DFT results

| Formula | Symmetry | Theory | Remark | Formation energy per atom [eV per atom] |
|---|---|---|---|---|
| Y10PN | P2/m, #10 | hybrid DFT (HSE06) | - | -0.53 |
| K5H3F2 | C2/m | r2SCAN+SOC | doubtful: it includes the strain energy of another functional's geometry | -1.34 |